Ta2Si [I4/mcm], free-standing 0.72 nm thick (100) film, 7 atomic layers, both faces Si-terminated, 300 K, current along [010]
functional: PBEsol + non-self-consistent spin-orbit coupling on rescaled r²SCAN geometries
remark: not checked against measurements
ballistic conductance per unit width G/W: 3.60 G₀/nm
area-normalized ballistic conductance: 0.390 ×10¹⁵ S/m²
ballistic conductance per unit area normalised by its bulk value: 1.51
conductivity ratio σ/σ<sub>bulk</sub> assuming equal, constant relaxation times: 1.38

copper dialuminide [No. 140], free-standing (100) slab, 0.8 nm thick,, 8-layer slab, Al-terminated on both sides, outermost Al–Al interlayer spacing 1.09 Å before relaxation, ordered N adlayer on the top surface at 3.5 atoms/nm², transport along [001] at 300 K
functional: RPBE on rescaled r²SCAN geometries
remark: not checked against measurements; partly reconstructed from the ideal cut
ballistic conductance per unit width G/W: 5.20 G₀/nm
area-normalized ballistic conductance: 0.494 ×10¹⁵ S/m²
ballistic conductance per unit area normalised by its bulk value: 0.437
conductivity ratio σ/σ<sub>bulk</sub> assuming equal, constant relaxation times: 0.225
ballistic conductance normalized to the clean-film value in the same crystallographic direction: 0.622

nickel [No. 225], free-standing (111) slab, 0.2 nm thick,, conduction along [1-21] at 300 K, thickness of 1 atomic plane
functional: r²SCAN on rescaled PBEsol geometries
remark: not checked against measurements
ballistic conductance per unit width G/W: 6.71 G₀/nm
area-normalized ballistic conductance: 2.59 ×10¹⁵ S/m²
ballistic conductance per unit area normalised by its bulk value: 1.54
conductivity ratio σ/σ<sub>bulk</sub> assuming equal, constant relaxation times: 2.04
ratio of majority-spin to total ballistic conductance: 24 %

platinum [No. 225], free-standing (111) slab, 1.13 nm thick,, thickness: 5 atomic layers, top-side adsorbate: ordered F at 7.5 atoms/nm², temperature: 300 K, transport direction: [1-21]
functional: DFT-PBEsol
remark: not checked against measurements
ballistic conductance per unit width G/W: 23.5 G₀/nm
area-normalized ballistic conductance: 1.61 ×10¹⁵ S/m²
ballistic conductance per unit area normalised by its bulk value: 0.745
conductivity ratio σ/σ<sub>bulk</sub> assuming equal, constant relaxation times: 0.500
ballistic conductance normalized to the clean-film value in the same crystallographic direction: 0.859

purple gold [No. 225], free-standing (110) slab, 0.21 nm thick,, conduction along [001] at 300 K, thickness of 1 atomic plane
functional: RPBE on rescaled r²SCAN geometries
remark: not checked against measurements
width-normalised ballistic conductance for a chemical potential shift of -0.2 eV: 3.34 G₀/nm
width-normalised ballistic conductance for a chemical potential shift of -0.1 eV: 3.59 G₀/nm
width-normalised ballistic conductance for a chemical potential shift of +0.1 eV: 3.55 G₀/nm
width-normalised ballistic conductance for a chemical potential shift of +0.2 eV: 2.96 G₀/nm

titanium disilicide [No. 70], free-standing (111) slab, 0.87 nm thick,, a < b < c setting, 14 atomic layers, Si-terminated on both faces with the cut 0.28 Å above the next Si layer, ordered O adlayer of 4.4 atoms/nm² on the top face, 300 K, current along [1-10]
functional: DFT-r2SCAN
remark: not checked against measurements; partly reconstructed from the ideal cut
width-normalised ballistic conductance for a chemical potential shift of -0.2 eV: 4.86 G₀/nm
width-normalised ballistic conductance for a chemical potential shift of -0.1 eV: 5.08 G₀/nm
width-normalised ballistic conductance for a chemical potential shift of +0.1 eV: 3.39 G₀/nm
width-normalised ballistic conductance for a chemical potential shift of +0.2 eV: 3.57 G₀/nm

platinum dialuminide [No. 225], free-standing (100) slab, 1.67 nm thick,, conduction along [001] at 300 K, 11 layers of atoms, each face ending in aluminum
functional: DFT-r2SCAN
remark: not checked against measurements
ballistic conductance per unit width G/W: 17.0 G₀/nm
area-normalized ballistic conductance: 0.788 ×10¹⁵ S/m²
ballistic conductance per unit area normalised by its bulk value: 0.855
conductivity ratio σ/σ<sub>bulk</sub> assuming equal, constant relaxation times: 0.784

titanium [No. 194], free-standing (10-11) slab, 0.45 nm thick,, conduction along [11-2-3] at 300 K, 4 layers of atoms, each face ending in Ti and cut 0.37 Å above the layer beneath
functional: DFT-r2SCAN
remark: not checked against measurements; magnetic here, unlike the bulk, perhaps spuriously; very sensitive to the Fermi level
width-normalised ballistic conductance for a chemical potential shift of -0.2 eV: 1.87 G₀/nm
width-normalised ballistic conductance for a chemical potential shift of -0.1 eV: 0.979 G₀/nm
width-normalised ballistic conductance for a chemical potential shift of +0.1 eV: 1.18 G₀/nm
width-normalised ballistic conductance for a chemical potential shift of +0.2 eV: 3.26 G₀/nm